Computed values

| Formula | Symmetry | Method | Computed Eg^dir [eV] |
|---|---|---|---|
| C4Hf2O12 | P21/c | r²SCAN+rVV10 | 2.74 |